First-principles data

Calculations on the band of the Si-O stretch of OH bonded to Hf and Si (one mode per cell) at the reacting site after the step O-HfCl2(OH)* + H2O → O-HfCl(OH)2* + HCl (earlier: HfCl4 binds at O-H and loses Cl as HCl, then H2O replaces the grafted group's Cl with OH, releasing HCl) on alpha-cristobalite SiO2 (101) surface carrying 4.9 × 10¹⁴ single silanols/cm² (1.6 nm² cell) with PBEsol (remark: such values missed their lab check in r2SCAN+rVV10; the product may have lower forms) yield a vibrational frequency in the harmonic approximation of 822 1/cm.